First-principles data

[r²SCAN] TaHfB₂ in Pmmn, no. 59: density = 13.17 g/cm³, energy above competing phases = 29 meV/atom, cohesive energy = 7.49 eV/atom, states at Fermi level = 0.46 per eV per atom
[r²SCAN] FeZn in P4/mmm: density = 8.04 g/cm³, energy above competing phases = 10 meV/atom, cohesive energy = 3.08 eV/atom, states at Fermi level = 0.40 per eV per atom
[r2SCAN+rVV10] PdTiTe2 in P21/c: density = 6.84 g/cm³, energy above competing phases = 32 meV/atom, cohesive energy = 4.27 eV/atom, states at Fermi level = 0.10 per eV per atom
[r2SCAN+U+rVV10] PtLa₄O₈ in C2/m, no. 12: density = 6.80 g/cm³, energy above competing phases = 63 meV/atom
[r²SCAN] CoMn₃Si₄ in R3, no. 146: density = 6.07 g/cm³, energy above competing phases = 47 meV/atom, cohesive energy = 4.46 eV/atom, states at Fermi level = 0.37 per eV per atom
[r²SCAN] AlErGeO₅ in Pbam, no. 55: density = 6.92 g/cm³, energy above competing phases = -12 meV/atom
[r²SCAN] ZnHf in Pm3̄m, no. 221: density = 11.48 g/cm³, energy above competing phases = 11 meV/atom, cohesive energy = 4.15 eV/atom, states at Fermi level = 0.23 per eV per atom
[r²SCAN] Tl₂Pd₃SeS in R3m, no. 160: density = 9.62 g/cm³, energy above competing phases = 1 meV/atom, cohesive energy = 3.54 eV/atom, states at Fermi level = 0.54 per eV per atom